{"compound": "Hg2Cu4Si2Te3S5", "space_group": "#6", "method": "hybrid DFT (HSE06)", "mixing enthalpy with respect to Pmn21 Cu2HgSiS4 and Pmn21 Cu2HgSiTe4 [meV/atom]": 52.44}